DFT results

Compound	System	Method	Remark	Result
B-Ta₂O₅	point defect As_O, 8f site coordinated to 2 Ta atoms, average bond length 1.92 Å, growth conditions giving the lowest formation energy, with As and O chemical potentials of 0 and -3.69 eV referenced to the elemental phases	r²SCAN with HSE06 band edges	an unsure finite-size correction; not checked against measurements	formation energy in the +7 charge state with the Fermi level at the valence band maximum -15.96 eV; E_form (EF at midgap) -0.35 eV
ZrO₂:Lu (Pca2₁, 6.25% cation-site substitution, 1.56% of O sites vacant for charge balance)	(001) film with εxx = εyy = +2% in the film plane, one Zr₃₀Lu₂O₆₃ SQS supercell, homogeneous reversal, former spacer layers carrying the polarization afterwards and former polar layers acting as spacers	r²SCAN+rVV10	this method missed its lab check; the path passes a structure below both polar states; real films switch at far lower fields	intrinsic coercive field from max. dE/dP along the path, forward switching 18.1 MV/cm; Ec (intrinsic, max. path slope, backward) 22.2 MV/cm